First-principles data

| crystal | space group | system | functional | remark | Wulff-shape surface energy Σγ_hkl A_hkl/ΣA_hkl [J/m^2] | fractional area of the dominant set of symmetry-equivalent faces on the Wulff polyhedron [%] | degree of flatness of the equilibrium particle shape | elongation of the crystal's equilibrium form | Wadell sphericity of the Wulff polyhedron | energy of formation for a particle 5 nanometres in size [eV atom⁻¹] |
|---|---|---|---|---|---|---|---|---|---|---|
| Ca3SO6 | R-3, no. 148 | - | DFT (r2SCAN) | - | 0.69 | 59 | 1 | 1.35 | 0.91 | -2.353 |
| Ti8Nb2CrSb5 | I422 | face: (0 0 1) | DFT (PBEsol) | - | 1.70 | 30 | 1.01 | 1 | 0.98 | -0.219 |
| Sr3Ga2O6 | I4/mmm, no. 139 | - | DFT (r2SCAN) | - | 0.91 | 36 | 1.159 | 1 | 0.91 | -2.548 |
| Sc2ZnN | P63/mmc, no. 194 | - | DFT (r2SCAN) | with most of the surface rearranged | 1.22 | 59 | 1 | 1.45 | 0.92 | -0.973 |
| YMoN2 | P-1, no. 2 | - | DFT (r2SCAN) | - | 1.245 | 38 | 1.12 | 1.36 | 0.82 | -1.038 |
| Zr3ON | C2/m | - | DFT (r2SCAN) | - | 1.57 | 47 | 1.11 | 1.03 | 0.89 | -1.709 |
| ZnIn2SnSb4 | I-4, no. 82 | - | r2SCAN+rVV10 | - | 0.63 | 39 | 1 | 1.01 | 0.96 | 0.023 |
| Nb2Ge | I4/mcm, no. 140 | - | DFT (r2SCAN) | - | 2.08 | 32 | 1.178 | 1 | 0.97 | -0.153 |
| LuFe10Si2 | C2/m, no. 12 | - | DFT (r2SCAN) | - | 2.15 | 24 | 1 | 1.036 | 0.96 | 0.020 |
| Ba3Ti2O7 | I4/mmm | - | DFT (r2SCAN) | - | 0.67 | 53 | 2.161 | 1 | 0.80 | -3.241 |
| ordered Mg0.5Zn0.5Te | P-4m2, no. 115 | face: (1 1 0) | r2SCAN+rVV10 | - | 0.44 | 61 | 1.04 | 1 | 0.91 | -0.649 |
| Zr5Se8 | C2/m, no. 12 | - | DFT (r2SCAN) | - | 0.422 | 66 | 1.07 | 1.26 | 0.83 | -1.485 |
| ScTi2PtN | Cmcm | - | DFT (r2SCAN) | - | 1.86 | 36 | 1.084 | 1.01 | 0.94 | -1.076 |
| CuZn7 | P-6m2, no. 187 | - | r2SCAN+rVV10 | - | 1.184 | 32 | 1 | 1.05 | 0.94 | 0.077 |
| Zr2ZnAl3 | Cmmm, no. 65 | - | DFT (r2SCAN) | - | 1.709 | 39 | 1.05 | 1.07 | 0.94 | -0.255 |
| Ag2HgGeTe4 | I-42m, no. 121 | - | r2SCAN+rVV10 | with most of the surface rearranged | 0.364 | 36 | 1.07 | 1 | 0.95 | 0.007 |